Simulation summary

According to r2SCAN, of the electrons alone, TlBaSe2 [I-42m] has a birefringence Δn of 0.137 and an index of refraction (n) of 2.892.

At the r2SCAN, of the electrons alone, at long wavelengths level, Ag2ZnCl4 [I-42m] shows a birefringence Δn of 0.019 and an index of refraction (n) of 1.783.

According to r2SCAN, of the electrons alone, at long wavelengths, Na2Be3Al2F14 [P21/m] has a birefringence Δn of 0.011 and an index of refraction (n) of 1.295.

According to r2SCAN, of the electrons alone, at long wavelengths, PbGe2S3 [P21/c] has a birefringence Δn of 0.166 and an index of refraction (n) of 3.195.

According to r2SCAN, of the electrons alone, at long wavelengths, Na2SiO3 (disodium metasilicate) [Cmc2_1] has a birefringence Δn of 0.014 and an index of refraction (n) of 1.528. Experimentally, it has a refractive index of 1.52 (at 589 nm).

According to r2SCAN, of the electrons alone, at long wavelengths, CsHfF5 [P4/m] has a birefringence Δn of 0.005 and an index of refraction (n) of 1.439.

According to r2SCAN, of the electrons alone, CaPb2Cl6 [P-62m] has a birefringence Δn of 0.066 and an index of refraction (n) of 2.154.

At the r2SCAN, of the electrons alone, at long wavelengths level, VO2(ClO2) [Cmc2_1] shows a birefringence Δn of 0.686 and an index of refraction (n) of 2.246.

At the r2SCAN, of the electrons alone, at long wavelengths level, K2AlF5 (dipotassium pentafluoroaluminate) [P4/mmm] shows a birefringence Δn of 0.023 and an index of refraction (n) of 1.351.

According to r2SCAN, of the electrons alone, at long wavelengths, AgGeBr3 [R3c] has a birefringence Δn of 0.024 and an index of refraction (n) of 2.341.

At the r2SCAN, of the electrons alone, at long wavelengths level, Ba2ReO5(CN) [P4mm] shows a birefringence Δn of 0.072 and an index of refraction (n) of 1.867.

At the HSE06, of the electrons alone, at long wavelengths level, GaGe2P [R3m] shows a birefringence Δn of 0.028 and an index of refraction (n) of 3.460.

At the r2SCAN, of the electrons alone, at long wavelengths level, BiThO2(IO4) [Pc] shows a birefringence Δn of 0.119 and an index of refraction (n) of 2.284.

At the r2SCAN, of the electrons alone level, TiOF2 (titanyl fluoride) [Cc] shows a birefringence Δn of 0.397 and an index of refraction (n) of 1.817.

At the r2SCAN, of the electrons alone, at long wavelengths level, GeTeS [I212121] shows a birefringence Δn of 0.127 and an index of refraction (n) of 2.780.

At the HSE06, of the electrons alone, at long wavelengths level, CdCN2 (cadmium carbodiimide) [R-3m] shows a birefringence Δn of 0.622 and an index of refraction (n) of 1.992.

At the r2SCAN, of the electrons alone, at long wavelengths level, natroaphthitalite (KNa3(SO4)2) shows a birefringence Δn of 0.003 and an index of refraction (n) of 1.507.

At the r2SCAN, of the electrons alone, at long wavelengths level, AgSnCl3 [R3c] shows a birefringence Δn of 0.096 and an index of refraction (n) of 2.032.

At the HSE06, of the electrons alone, at long wavelengths level, 2H-YCuO2 [P6_3/mmc] shows a birefringence Δn of 0.133 and an index of refraction (n) of 2.019.

According to r2SCAN, of the electrons alone, at long wavelengths, Cs2CdPb4 [Imm2] has a birefringence Δn of 1.290 and an index of refraction (n) of 3.006.

According to r2SCAN, of the electrons alone, at long wavelengths, LiCuO2 [C2/m] has a birefringence Δn of 1.368 and an index of refraction (n) of 2.575.

According to r2SCAN, of the electrons alone, at long wavelengths, Rb2KTlCl4 [R-3m] has a birefringence Δn of 0.012 and an index of refraction (n) of 1.756.

At the r2SCAN, of the electrons alone, at long wavelengths level, BeBrCl [Pmm2] shows a birefringence Δn of 0.112 and an index of refraction (n) of 1.765.

According to HSE06, of the electrons alone, at long wavelengths, Ba2MgB2S6 [R-3m] has a birefringence Δn of 0.348 and an index of refraction (n) of 2.148.